{"formula": "Σ7(321)[-111] symmetric tilt GB of CsCl-type RuAl with Al replacing Ru", "case": "1.0 solute atoms per nm²", "xc": "RPBE", "remark": "not checked against measurements", "energy of segregation from the same kind of site in bulk RuAl to the most stable site (negative if bound) [eV]": -0.45}